r2SCAN+rVV10 run on rhombohedral Sr4BN3F2 (R-3m) finished: lowest optical vibration = 46 cm⁻¹, highest vibration at Γ, with the longitudinal shift = 1859 cm⁻¹, total width of the hyperbolic ranges = 337 cm⁻¹
r2SCAN+rVV10 run on tetragonal divanadium pentoxide (V2O5) (P4/n) finished: lowest optical vibration = 105 cm⁻¹, highest vibration at Γ, with the longitudinal shift = 1063 cm⁻¹
r2SCAN+rVV10 run on hexagonal Ra2SrI6 (P-62m) finished: lowest optical vibration = 41 cm⁻¹, top vibration frequency = 135 cm⁻¹
r2SCAN+rVV10 run on rhombohedral KScSe2 (R-3m) finished: lowest optical vibration = 114 cm⁻¹, highest vibration at Γ, with the longitudinal shift = 299 cm⁻¹, total width of the hyperbolic ranges = 116 cm⁻¹
r2SCAN+rVV10 run on rosiaite-type lead metaantimonate finished: lowest optical vibration = 79 cm⁻¹, lowest polar vibration = 79 cm⁻¹, width of negative permittivity between 30 and 330 cm⁻¹ = 13 cm⁻¹
r2SCAN+rVV10 run on monoclinic Be(N3)Cl (P21/m) finished: lowest optical vibration = 65 cm⁻¹, highest vibration at Γ, with the longitudinal shift = 2451 cm⁻¹, total width of the hyperbolic ranges = 416 cm⁻¹, lowest polar vibration = 226 cm⁻¹
r2SCAN+rVV10 run on KNaSe (P4/nmm) finished: lowest optical vibration = 83 cm⁻¹, highest vibration at Γ, with the longitudinal shift = 232 cm⁻¹, frequency of K in step with its own copies = 105 cm⁻¹
r2SCAN+rVV10 run on cubic NiSi3P4 (P-43m) finished: lowest optical vibration = 147 cm⁻¹, highest vibration at Γ, with the longitudinal shift = 515 cm⁻¹